DFT results

tetragonal YSc<sub>2</sub>AlN<sub>4</sub> (space group No. 119) / r2SCAN / ρ 4.646 g/cm³ / mean nearest-neighbour distance 2.178 Å
monoclinic Cd<sub>2</sub>SeTe (space group No. 12) / rev-vdW-DF2 / ρ 6.440 g/cm³ / mean nearest-neighbour distance 2.834 Å / cell length a 13.60 Å / cell length b 4.013 Å / c-axis length 8.158 Å / ∠(a, c) of the conventional cell 91.80 degrees